Computed values

the sodium radium phosphide Na<sub>4</sub>RaP<sub>2</sub> (R-3m) was studied in PBEsol, where its elastic stiffness coefficient c<sub>13</sub> equals 13.45 GPa, its elastic stiffness coefficient c<sub>33</sub> equals 51.48 GPa, its elastic stiffness coefficient c<sub>44</sub> equals 16.30 GPa, its Poisson's ratio (Voigt–Reuss–Hill average) equals 0.239, its longitudinal wave velocity of the polycrystalline aggregate equals 3.975 km/s and its polycrystalline transverse sound velocity equals 2.327 km/s. the titanium indium aluminum carbide Ti<sub>2</sub>InAlC (P4/mmm) was studied in vdW-DF-cx (remark: doubtful: it includes the strain energy of another functional's geometry), where its enthalpy of formation equals -0.37 eV/atom.